Calculated properties

Calculations on a Si dangling bond (backed by three N) near the interface of Si3N4 on the polar faces of GaN (5.1 Å into the amorphous Si3N4 from interface 2, the N face, (000-1), of GaN against Si3N4, total charge 0, reaction: among the atoms of Si-H + NH3, a step that breaks Si-H, Si-H and N-H and forms Si-H, Si-H and H-N) with HISS (remark: one path at one site in one model; a more direct path may be much lower; not checked against measurements) yield a barrier for the forward reaction of 1.81 eV and a backward barrier of 1.81 eV.
Calculations on H3O⁺-assisted hydrolysis of Al(OH)2(H2O)–OAl(OH)2(H2O) (a cluster mimicking Al2O3) at the Al–O bond in water (3 additional explicit water molecules, 1 M etchant, hydrolysis) with LC-ωPBE-D3(BJ)/SMD//B3LYP-D4 (remark: this method missed its lab check; the change with temperature is unreliable; the metal has fewer neighbors than in many solids, so may react far more easily than its film; the metal may hold too few waters; ωB97M-V's barriers on metals are below measured ones; forms with a further bridge, which can be much lower, were left out) yield a base-10 logarithm of the per-bond Eyring rate in s⁻¹ at 80 °C and an etchant concentration of 1 mol L⁻¹ of 4.6 and a base-10 logarithm of the per-bond Eyring rate in s⁻¹ at 160 °C and an etchant concentration of 1 mol L⁻¹ of 5.8.
Calculations on an unsupported 5-cation-layer (111) slab cleaved from ferroelectric o-ZrO2 (Pca21) (polar axis ∥ c, double-sided HCl adsorption at 3 per 46 Å² per face) with r2SCAN+rVV10 (remark: not checked against measurements; it may have no barrier to the lower form; only metastable) yield a mean cation q_Bader (cation layer 1 from the +P face) of 2.64 e, a mean cation q_Bader (cation layer 2 from the +P face) of 2.68 e, a mean cation q_Bader (cation layer 3 from the +P face) of 2.68 e, a mean cation q_Bader (cation layer 4 from the +P face) of 2.68 e and a mean cation q_Bader (cation layer 5 from the +P face) of 2.65 e.
With PBEsol ΔSCF on r2SCAN+rVV10 geometries, we obtain for a C atom (bonded to 3 H and C) of intact adsorbed butanal on a-HfO2 (6.7 OH/nm²) (adsorbed at an areal density of 0.84/nm²) (remark: its lab check passed, but had no case like this; one small patch, and a learned potential made the glass; a bond of the surface opens) a BE(C 1s) relative to E_vac of the surface prior to adsorption (single-line experimental calibration) of 289.63 eV.
With ωB97M-V//ωB97X-D3(BJ), we obtain for gaseous Se(OEt) (name: ethoxoselenium) a Se 4p component of the MO emptied upon vertical ionization of 92 %, an O 2p component of the MO emptied upon vertical ionization of 5 % and a root-mean-square orbital radius r_rms of the electron removed by vertical ionization of 1.4 angstrom.
With B2GP-PLYP-D3(BJ)//ωB97X-D3(BJ), we obtain for cleavage of the AlH–H bond in gas-phase AlH2 (remark: not checked against measurements) a bond strength (BDE, 0 K) of 2.04 eV.
Calculations on an In atom (bonded to 4 O at 2.03 to 2.49 Å and 1 N at 2.09 Å; bonded to the added N; at the interface) at an O vacancy with added N (charge -1; 0.9 Å into the amorphous InGaZnO4 from the interface) in a stack of non-crystalline SiO2 layer over a non-crystalline InGaZnO4 underlayer with HSE06 ΔSCF (remark: atoms' shifts narrowly missed their lab check; one small model of the interface) yield a ΔEB(In 3d) referenced to the average line position inside the a-InGaZnO4 layer without the defect of -0.88 eV.
With r2SCAN, we obtain for the Σ13 (431)[-111] symmetric tilt grain boundary in rock-salt TiN (remark: not checked against measurements) a grain boundary formation energy of 2.48 J/m2 and an interface excess volume per area of 0.54 angstrom.
Calculations on the reaction Ru(dmbd)(CO)2* + H2 → Ru(dmbd)(CO)2(H2) (which leaves the surface) on amorphous TiO2 slab with a coverage of 4.1 OH nm⁻², holding the Ru(dmbd)(CO)2 fragment left when Ru(dmbd)(CO)3 loses CO (surface cell area 1.46 nm², p = 10 Pa) with transition-state theory on optB88-vdW//r2SCAN+rVV10 (remark: not checked against measurements; one patch of a glass that a learned potential made) yield a lg(r_net / s⁻¹) per site, competing pathways excluded, T = 150 °C of -1.1, a lg(r_net / s⁻¹) per site, competing pathways excluded, T = 250 °C of 0.2, a lg(r_net / s⁻¹) per site, competing pathways excluded, T = 350 °C of 0.9 and a lg(r_net / s⁻¹) per site, competing pathways excluded, T = 450 °C of 1.4.
With r2SCAN, we obtain for B_i in low quartz (SiO2) (charge +3, C2 symmetry, local vibrational mode: the 4th highest of 4, in a phonon gap) (remark: its lab check passed, but had no case like this; may lie within the host's longitudinal optical band) a change in harmonic wavenumber when the defect's boron-11 atom is replaced by boron-10 of 18.7 cm⁻¹.
Calculations on the forward step Al(CH3CH(CH2)CH3)* → Al* + CH3CH(CH2)CH3* on the mixed Al/Ir-terminated IrAl(110) surface with RPBE//rev-vdW-DF2 (remark: this method puts whole depositions too far uphill) yield an energy change of the surface reaction, each species adsorbed on its own of 1.15 eV.
Calculations on the reaction Al(C2H5)3* + ScCp2Cl* → Al(C2H5)3Cl* + ScCp2* on Al/Sc-terminated Al3Sc(111) with harmonic transition-state theory on rev-vdW-DF2 (remark: this method missed its lab check on barriers) yield a log10 of the forward rate constant in site⁻¹ s⁻¹ at 200 °C and unit coverages of 4.6, a log10 of the forward rate constant in site⁻¹ s⁻¹ at 300 °C and unit coverages of 6.1, a log10 of the forward rate constant in site⁻¹ s⁻¹ at 400 °C and unit coverages of 7.1 and a log10 of the site-normalized backward rate constant in s⁻¹ at unit coverages, 300 °C of 9.7.
With r2SCAN, we obtain for the 12 O atoms (those within 4 Å of the defect) at an O vacancy (charge 0; the missing O was bonded to 1 In, 1 Ga and 1 Zn; nearest metals Ga at 1.7 Å, Zn at 1.8 Å, In at 2.4 Å, Zn at 3.2 Å and In at 3.4 Å) in amorphous InGaZnO4 (remark: not checked against measurements; a learned potential made the glass) a mean initial-state chemical shift in O 1s binding energy with respect to the same sites in the defect-free host of 0.06 eV.
With r2SCAN+rVV10, we obtain for the reaction Si-CH3 + HCl → Si-Cl + CH4 of one molecule with one Si-CH3 bond in amorphous carbon-doped silicon oxide (SiCOH) with a methyl/Si molar ratio of two thirds (represented by Si27C18O45H54) (at the transition state for a single 1.83 Å bond selected for its low TS energy, attacked Si coordinated by 3 O and 1 C, leaving C by 3 H and 1 Si at 111°, 111° and 111° to that bond) (remark: the glass is a bond-switching model) a q_Bader(attacked Si) of 3.16 e, a Bader charge q(C) of the leaving atom of -0.48 e, a QTAIM charge of the molecule's Cl atom of -0.70 e and a net Bader charge on the transferring H of 0.10 e.
Calculations on gaseous GeMe3F (name: fluorotrimethylgermane) with ωB97M-V without VV10//ωB97X-D3(BJ) yield a permanent dipole moment of 2.70 D.
With LAK ΔSCF on r2SCAN geometries, we obtain for an In atom (neighbours O at 2.05, 2.11, 2.16 and 2.28 Å; H at 1.88 Å; nearest metal In at 3.10 Å; 1.88 Å from the defect) at an O vacancy holding one H (charge +1; as H on metal; the missing O was bonded to 4 In; nearest metals In at 2.2 Å, In at 2.2 Å, In at 2.4 Å, In at 2.6 Å and In at 3.6 Å) in amorphous In2O3 (remark: not checked against measurements; a learned potential made the glass; includes a lasting rearrangement of the glass; without the cell's charged background, about 0.2 eV higher per unit of positive charge) an indium 3d core-level binding energy minus its mean value in the film without defects of -0.02 eV.
Calculations on the recoil ejection of As from the surface of clean GaAs(110) surface (kick 25° from the outward normal at a random open azimuth to the As atom, which has 3 As-Ga bonds to the surface and is outermost, 1.35 nm² cell at 0 K, one trajectory after a recoil of 9.215 eV) with r2SCAN molecular dynamics yield a kinetic energy of As along the surface normal at t = 12.41 fs of 6.87 eV, a kinetic energy of As along the surface normal at t = 24.53 fs of 5.57 eV, a kinetic energy of As along the surface normal at t = 38.1 fs of 4.14 eV, a kinetic energy of As along the surface normal at t = 56 fs of 3.06 eV, a kinetic energy of As along the surface normal at t = 75.51 fs of 2.27 eV and a kinetic energy of As along the surface normal at t = 96.64 fs of 1.62 eV.
With r2SCAN+rVV10, we obtain for the reaction Si-O + H2O → Si-OH + H-O of one molecule with one Si-O bond in La2Si2O7 (amorphous) (at one 1.62 Å bond picked for a low product, with the attacked Si bonded to 4 O, and the leaving O to 1 Si and 2 La at angles of 100° and 145° to the bond, with the molecule beside it, before it reacts) (remark: a learned potential made the glass; other bonds change too) a q_Bader(attacked Si) of 3.22 e, a Bader charge q(O) of the leaving atom of -1.55 e, a QTAIM charge of the molecule's O atom of -1.34 e and a net Bader charge on the transferring H of 0.67 e.
Calculations on the step HCOOH* + Cl* → HCOO* + HCl* on Mo(110) with a preadsorbed Cl coverage of 5.3 nm⁻² (A = 1.12 nm²) with r2SCAN+rVV10//rev-vdW-DF2 (remark: not checked against measurements; the layer rearranges into a higher form than its reference, and a lower one may exist; an adsorbed state may be short-lived) yield an energy change of the surface reaction, each species adsorbed on its own of 0.68 eV.
Calculations on N_Al in AlN (total magnetic moment 1 μB for q = -1 and 2 μB for q = -2) with DD-r2SCAN (remark: one vibration describes it poorly; such values missed their lab check) yield a Huang–Rhys factor for lattice relaxation after the charge-state change -2 → -1, evaluated in charge state -1 of 17, an effective phonon energy ħΩ in charge state -1, along the -1/-2 configuration coordinate of 71 meV, an effective phonon energy ħΩ in charge state -2, along the -1/-2 configuration coordinate of 35 meV and an emission bandwidth at 0 K for hole capture by a center of charge -2 of 0.44 eV.
Calculations on breakdown of IrO(CH2CHCH2) already adsorbed on iridium (111) into IrO* and CH2CHCH2* with rev-vdW-DF2 yield a TS Ir···C distance (bond cleavage) of 2.32 angstrom, an imaginary frequency of the transition state (magnitude, rigid slab) of 115 cm⁻¹, a total net Bader charge of the adsorbed species in the TS geometry of -0.10 e and a zero-point energy correction to the forward activation energy of -0.02 eV.
Calculations on a Zn atom (bonded to 4 O; 3.83 Å from the defect) at an O vacancy (charge +2; the missing O was bonded to 2 Ga and 1 Zn; nearest metals Ga at 1.7 Å, Zn at 1.9 Å, Ga at 1.9 Å, Zn at 3.3 Å and In at 3.3 Å) in amorphous indium gallium zinc oxide with an atomic ratio of In:Ga:Zn = 1:1:2 with HSE06 on r2SCAN geometries (remark: such values missed their lab check; a learned potential made the glass; the structure isn't a minimum in HSE06; includes a lasting rearrangement of the glass) yield a nuclear quadrupole coupling constant C_Q of ⁶⁷Zn of -12.0 MHz.
With harmonic transition-state theory on r2SCAN+rVV10//rev-vdW-DF2, we obtain for the reaction MoOCl4* + H* → MoOCl3* + HCl* on Si-terminated Mo5Si3(110) (remark: the same calculation in rev-vdW-DF2 missed its lab check on barriers) a log10 of the forward rate constant in site⁻¹ s⁻¹ at 200 °C and unit coverages of -9.1, a log10 of the forward rate constant in site⁻¹ s⁻¹ at 300 °C and unit coverages of -5.0 and a log10 of the forward rate constant in site⁻¹ s⁻¹ at 400 °C and unit coverages of -2.1.
With ωB97M-V//r2SCAN+rVV10, we obtain for the reaction In* + 3 F* + HBr(g) → In vacancy + InF2Br(g) + HF(g) at a top In atom (originally bonded to 6 F) on (01-12) surface of InF3 (cell area 1.17 nm²) (remark: r2SCAN+rVV10 missed its lab check on which materials etch) an energy change of the overall reaction per etched atom of 3.99 eV.